First-principles data

compound, case, theory, remark, result
amorphous indium zinc oxide with an atomic In:Zn ratio of 1:2, "Zn atom (with a share of the trapped electrons; neighbours O at 1.99, 2.06 and 2.18 Å; nearest metal Zn at 2.65 Å; 3.79 Å from the defect) at interstitial H (charge -1; as a hydroxyl; nearest metals Zn at 2.4 Å, In at 2.4 Å, In at 2.8 Å, Zn at 3.0 Å and In at 3.0 Å)", r²SCAN, "not checked against measurements; a learned potential made the glass; it may ionize in a larger cell; metals trap two of the electrons, and in HSE06 such forms are almost never as stable as charge +1; without the cell's charged background, about 0.2 eV higher per unit of positive charge; with the core hole its sign may differ", Zn 1s BE shift (initial state only) vs. mean Zn BE of the defect-free film 1.20 eV; initial-state zinc 1s core-electron binding energy minus that of the same atom without the defect 0.80 eV
gas-phase ion-pair formation e⁻ + Ru(Me-amd) → Ru⁺ + Me-amd⁻ + e⁻, "Me-amd: N,N'-dimethylacetamidinato", r2SCAN-D4//ωB97X-D3(BJ), not checked against measurements; a ground state's spin is unsure; an atom's spin-orbit lowering may be too small, thermodynamic threshold energy at 0 K 8.65 eV
gas-phase oxidative addition Pt(CH3)2(cod) + SiH2Cl2 → PtH(SiHCl2)(CH3)2(cod), "cod: 1,5-cyclooctadiene", transition-state theory with Eckart tunneling on ωB97M-V//ωB97X-D3(BJ), this method missed its lab check on rates; may be far slower at low pressure, log10 of the bimolecular rate constant in cm³/(molecule·s) at 100 °C (high-pressure limit) -22.7; log10 of the bimolecular rate constant in cm³/(molecule·s) at 200 °C (high-pressure limit) -21.3; log10 of the bimolecular rate constant in cm³/(molecule·s) at 300 °C (high-pressure limit) -20.4; log10 of the bimolecular rate constant in cm³/(molecule·s) at 400 °C (high-pressure limit) -19.7
gas-phase reaction S(OiPr)2 → SH(OiPr) + Me2CO, -, PBE0-D3(BJ), not checked against measurements, "one-step activation enthalpy at 298 K 201.2 kJ/mol; single-step entropy of activation, ΔS‡, at 298 K and 1 bar 4 J/(mol K)"
one Hf atom on free-standing pristine monolayer 1H-WS2, at the transition state for passing through, r2SCAN+rVV10, -, energy cost of deforming the sheet 9.83 eV
GaN, "boron–vacancy complex (B_Ga–V_Ga), charge 0, spin 3/2, about C1 symmetry, nucleus: B with 4 N at 1.60 to 1.66 Å, part of the defect, 1.6 Å from the atom with the most spin", HSE06, in a test radical the isotropic part was over 25% off the all-electron value, boron-11 hyperfine tensor eigenvalue closest to zero -5.68 MHz; principal ¹¹B hyperfine coupling constant with the second-largest absolute value -8.24 MHz; largest-magnitude principal value of A(¹¹B) -8.82 MHz; core-polarization correction to the ¹¹B Fermi-contact hyperfine coupling 0.72 MHz
Si-doped rutile TiO2 (1 Si replacing Ti in 8 formula units), "(110) film clamped to the lattice of MoO2, space group Cm", LDA, not checked against measurements; for one orientation of the dopants, strain energy relative to the unstrained cell 139.2 meV per formula unit; ⟨σ∥⟩ (tension positive) -4.8 GPa; in-plane lattice-mismatch strain via basal parameter a (negative if compressive) 6.83 %; in-plane strain ε∥ applied via c (> 0 for tension) -4.72 %
"NH2/NH-terminated a-Si3N4 (4.3 NH2 nm⁻², 4.3 NH nm⁻²)", "O atom (bonded to N and Si of the surface) of adsorbed atomic O, coverage 0.86 per nm²", r2SCAN ΔSCF on r2SCAN+rVV10 geometries, "not checked against measurements; one small patch, and a learned potential made the glass; the surface is metastable, as it has a lower form; a bond of the surface opens", initial-state component of the O 1s binding energy shift with respect to O coordinated by 2 H atoms in gaseous H2O -0.59 eV